1. the reaction Ru(acac)3* → Ru(acac)2* + acac* on Ru(0001) precovered with 12.6 Si per nm², 1.59 nm² cell, acac: acetylacetonate: harmonic transition-state theory on r2SCAN+rVV10//rev-vdW-DF2 (remark: the same calculation in rev-vdW-DF2 missed its lab check on clean surfaces' barriers; the surface itself rearranges; an adsorbed state may be short-lived; the layer has a lower arrangement that the search missed; the search may have missed a lower arrangement of the layer; the path may rise further; only an estimate, as no saddle converged; may be too fast, as any rise to the separated fragments isn't counted) log10 of the forward rate constant in s⁻¹ (200 °C) 5.6, log10 of the forward rate constant in s⁻¹ (300 °C) 6.7, log10 of the forward rate constant in s⁻¹ (400 °C) 7.5
2. the reaction Al(N(CH3)2)(iPr-amd)* → Al(N(CH3)2)* + iPr-amd* on Al/Cu-terminated θ-CuAl2(101), iPr-amd: N,N'-diisopropylacetamidinate: harmonic transition-state theory on RPBE//rev-vdW-DF2 (remark: the saddle has no imaginary mode on a rigid slab; the surface itself rearranges; the barrier may be too low, as DFT didn't follow the whole path; DFT didn't follow the whole path) log10 of the forward rate constant in s⁻¹ (200 °C) -4.7, log10 of the forward rate constant in s⁻¹ (300 °C) -1.7, log10 of the forward rate constant in s⁻¹ (400 °C) 0.4, log10 of the backward rate constant in s⁻¹ (300 °C, per site at unit coverages) 5.9
3. reaction RhO(MeCp)* → Rh(MeCp)* + O* on Rh(100): harmonic transition-state theory on r2SCAN+rVV10//rev-vdW-DF2 (remark: the same calculation in rev-vdW-DF2 missed its lab check on barriers; a bond is so stretched that an adsorbate may be little more than its pieces) log10 of the forward rate constant in s⁻¹ (200 °C) 9.2, log10 of the forward rate constant in s⁻¹ (300 °C) 9.8, log10 of the forward rate constant in s⁻¹ (400 °C) 10.2
4. AlClF2* → AlF2* + Cl* on the Al-terminated D0₂₃ ZrAl3(110) surface: harmonic transition-state theory on RPBE//rev-vdW-DF2 log10 of the forward rate constant in s⁻¹ (200 °C) 10.1, log10 of the forward rate constant in s⁻¹ (300 °C) 10.6, log10 of the forward rate constant in s⁻¹ (400 °C) 11.0, log10 of the backward rate constant in s⁻¹ (300 °C, per site at unit coverages) 11.0, log10 of the reaction probability per collision from the gas (300 °C) 0.0
5. the reaction Co(iPr-amd)2* → Co(iPr-amd)* + iPr-amd* on Si-terminated CoSi2(111) precovered with 4.0 CH3 per nm², 1.49 nm² cell, iPr-amd: N,N'-diisopropylacetamidinate: harmonic transition-state theory on rev-vdW-DF2 (remark: this method missed its lab check on clean surfaces' barriers; the surface itself rearranges; the program warned about an electronic state; a lower path may have been missed; DFT didn't follow the whole path; may be too fast, as any rise to the separated fragments isn't counted) log10 of the forward rate constant in s⁻¹ (200 °C) -9.5, log10 of the forward rate constant in s⁻¹ (300 °C) -6.4, log10 of the forward rate constant in s⁻¹ (400 °C) -4.2, log10 of the reaction probability per collision from the gas (300 °C, if the layer doesn't block it) -14.7
6. the reaction SiHI3* → SiI3* + H* on Si-terminated hexagonal MoSi2(10-11): harmonic transition-state theory on r2SCAN+rVV10//rev-vdW-DF2 (remark: the same calculation in rev-vdW-DF2 missed its lab check on barriers; the saddle is mainly another motion than the bond's breaking; further bonds break past the saddle) log10 of the forward rate constant in s⁻¹ (200 °C) 11.4, log10 of the forward rate constant in s⁻¹ (300 °C) 11.7, log10 of the forward rate constant in s⁻¹ (400 °C) 11.9, log10 of the reaction probability per collision from the gas (300 °C) -0.3
7. reaction Ni(tmeda)Cl2* → Ni(CH3N(CH2)CH2CH2N(CH3)CH3)Cl2* + H* on Ni/Si-terminated NiSi(111) precovered with 5.2 Cl per nm², 1.54 nm² cell, tmeda: tetramethylethylenediamine: harmonic transition-state theory on RPBE//rev-vdW-DF2 (remark: the layer rearranges into a higher form than its reference, and a lower one may exist; the search may have missed a lower arrangement of the layer; may be too fast, as any rise to the separated fragments isn't counted; may be bound too weakly, as this method favours another spin; the reactant is unbound in this method, so this means little) log10 of the forward rate constant in s⁻¹ (200 °C) -11.3, log10 of the forward rate constant in s⁻¹ (300 °C) -7.2, log10 of the forward rate constant in s⁻¹ (400 °C) -4.3
8. *MoI4 → *MoI3 + *I on Mo(110) predosed with hydrogen to 10.7 atoms nm⁻², supercell area of 1.12 nm²: harmonic transition-state theory on optB88-vdW//rev-vdW-DF2 (remark: the same calculation in rev-vdW-DF2 missed its lab check on clean surfaces' barriers; it may split as it lands; the barrier may be too high, as the path starts above the reactants' lowest state; may be too fast, as any rise to the separated fragments isn't counted) log10 of the forward rate constant in s⁻¹ (200 °C) 3.8, log10 of the forward rate constant in s⁻¹ (300 °C) 5.3, log10 of the forward rate constant in s⁻¹ (400 °C) 6.3